Al2SbAs (P-4m2, no. 115), antimony-site sulfur (S_{Sb}), an ordered alloy
functional: r2SCAN+rVV10
Bader charge of the S atom (defect charge +1): -1.66 e

GaN(11-20) clean surface, neutral S atom on N's site, 1.14 nm² cell
functional: r2SCAN+rVV10
Bader charge of the S atom (in the top atomic layer): -0.95 e
Bader charge of the S atom (in the second atomic layer): -1.04 e
Bader charge of the S atom (in the third atomic layer): -1.07 e
Bader charge of the S atom (in the fourth atomic layer): -1.06 e
Bader charge of the S atom (in the fifth atomic layer): -1.06 e

Al4Sb3As (P-43m, no. 215), arsenic-site sulfur (S_{As}), an ordered alloy
functional: r2SCAN+rVV10
Bader charge of the S atom (defect charge +1): -1.65 e